formula & system & functional & remark & result \\
\hline
OH-terminated amorphous InGaZnO$_{4}$ (6.9 OH nm⁻²) & surface Ga atom (bonded to 4 O; 1.7 Å below the adsorbate-free surface's top heavy atom) beside the adsorbed product of the step O-In(acac)2* + H2O → O-In(OH)(acac)* + Hacac (earlier: In(acac)3 binds at O-H and loses acac as Hacac), coverage 0.86 × 10¹⁴ cm⁻² & PBEsol ΔSCF on r²SCAN+rVV10 geometries & its lab check passed, but had no case like this; one small patch, and a learned potential made the glass; the surface is metastable, as it has a lower form; the product may have lower forms & core-level Ga 2p3/2 binding-energy shift (relative to the substrate's own line) -0.10 eV \\
adsorbate-free β-Ga$_{2}$O$_{3}$(010) & surface Ga atom (bonded to 3 O, and to N of the adsorbate; 0.1 Å below the adsorbate-free surface's top heavy atom) beside intact adsorbed pyridine, coverage 0.73 × 10¹⁴ cm⁻² & r²SCAN ΔSCF on r²SCAN+rVV10 geometries & its lab check passed, but had no case like this; the surface is metastable, as it has a lower form & core-level Ga 2p3/2 binding-energy shift (relative to the substrate's own line) -0.11 eV; initial-state part of the Ga 2p3/2 shift (relative to the substrate's own line) -0.05 eV; final-state (screening) part of the Ga 2p3/2 shift (relative to the substrate's own line) -0.06 eV \\
bare 4H-SiC(11-20) & Ga atom (in C2H6Ga; bonded to 2 C, and to C of the surface) of reacted GaMe3 (split into C2H6Ga (on C) and CH3 (on Si)), coverage 0.93 × 10¹⁴ cm⁻² & PBEsol ΔSCF on r²SCAN+rVV10 geometries & not checked against measurements; other products may be lower & core-level Ga 2p3/2 binding-energy shift (relative to Ga bonded to 3 C in gaseous GaMe3) -0.58 eV \\
non-crystalline HfO$_{2}$ carrying 6.7 fluorine atoms per nm² of surface & Ga atom (bonded to 3 C, and to O of the surface) of intact adsorbed GaMe3, coverage 0.84 × 10¹⁴ cm⁻² & PBEsol ΔSCF on r²SCAN+rVV10 geometries & not checked against measurements; one small patch, and a learned potential made the glass; the surface is metastable, as it has a lower form & core-level Ga 2p3/2 binding-energy shift (relative to Ga bonded to 3 C in gaseous GaMe3) -0.85 eV \\